Computed values

Q: What does r2SCAN+rVV10 give for the reaction O-[C3H9Si]* + HfI4 → O-HfI3* + [C3H9Si]I at a full inhibitor layer of (dimethylamino)trimethylsilane (bound by SiMe3(NMe2) + H* → SiC3H9* + C2H7N; 2.8 per nm²) on amorphous SiO2 surface with an OH density of 4.1 nm⁻² (1.45 nm² cell) (remark: one patch of a glass that a learned potential made; the slab has a lower form)?
A: The length of the reacting Si–I bond in the transition-state structure is 3.08 angstrom, the length of the reacting Hf–O bond in the transition-state structure is 2.09 angstrom, the length of the reacting Si–O bond in the transition-state structure is 2.34 angstrom and the length of the reacting Hf–I bond in the transition-state structure is 2.84 angstrom.